{"compound": "H/Si0.5Ge0.5(100)-(2×1) at a coverage of one H on each dimer atom", "system": "etch step (*Ge)(*GeH)(*Si)SiH + HF(g) → (*Ge)(*GeH)SiHF + *SiH (HF breaking the Si-Si back bond), target Si bound before the step to H at 1.49 Å, another Si at 2.36 Å and two Ge neighbours at 2.40 and 2.45 Å, 2.36 Å bond severed, in-plane cell area 1.22 nm²", "method": "RPBE//r2SCAN+rVV10", "remark": "not checked against measurements; one random arrangement of the alloy", "E_ads of the reactant (negative if bound) [eV]": 0.03, "product energy relative to the separated reactants [eV]": -0.23}
{"compound": "hexagonal GaN", "system": "Ni_i, in the energetically most favorable arrangement on its migration route", "method": "HSE06", "remark": "not checked against measurements", "lowest principal value of the force dipole tensor at defect charge q = 0 (positive when it dilates the crystal) [eV]": 14.0, "intermediate eigenvalue of the elastic dipole tensor in charge state 0 (positive for lattice expansion) [eV]": 14.9, "highest principal component of the elastic dipole tensor, P_max (charge state 0, positive for expansion of the host) [eV]": 18.9}
{"compound": "TaI5", "space_group": "Pnma", "method": "rev-vdW-DF2", "remark": "not checked against measurements", "enthalpy of formation at 298 K from solid Ta and I2 gas at 1 bar (harmonic approximation) [eV per atom]": -0.761}
{"compound": "ferroelectric orthorhombic HfO2", "system": "V_Hf, charge -1, spin 1/2, about C1 symmetry, nucleus: Hf with 7 O at 1.98 to 2.27 Å, 4.59 Å from the atom with the most spin", "method": "HSE06", "remark": "the state is in doubt; the electron may be partly the host's own; the isotropic part lacks core polarization", "¹⁷⁷Hf principal hyperfine coupling constant (smallest in magnitude) [MHz]": -0.74, "¹⁷⁷Hf A-tensor eigenvalue of intermediate magnitude [MHz]": -0.77, "¹⁷⁷Hf principal hyperfine coupling constant (largest in magnitude) [MHz]": 1.09}